Simulation summary

Br8In3K3Sn (R-3m) by r2SCAN+rVV10 → formation energy relative to the convex hull 80 meV atom⁻¹, cohesive energy Ec 2.94 eV per atom, D_calc 3.62 g/cm^3, SOC-corrected formation energy -1.197 eV per atom
Pt3Ru2V3 (Immm) by r²SCAN → principal EFG component Vzz at the Ru site -1.61 ×10²¹ V/m², EFG asymmetry (Ru) 0.09, absolute value of the nuclear quadrupole coupling constant of ruthenium 17.9 MHz, highest-frequency Ru NQR line 5.37 MHz
Rb3I2Cl (P-3m1) by r2SCAN+rVV10 → effective mass of electrons 0.38 m₀
triclinic lithium titanium oxyphosphate by r²SCAN → Pugh ratio (K/G) 1.73, vl 7.10 km/s, vt 4.06 km/s, average speed of sound 4.51 km/s, Debye temperature (ΘD) 607 K, κL,min 1.7 W/m-K